## VYSe4 (I4_1/a)
PBEsol+U results
conduction-band effective mass: 1.90 mₑ

## RbKCs2Te2 (P-4m2)
r2SCAN results
maximum zone-centre vibrational frequency of the computational cell: 91.06 cm⁻¹
ΔH_mix relative to CsRbTe (F-43m) and CsKTe (F-43m): 0.434 meV atom⁻¹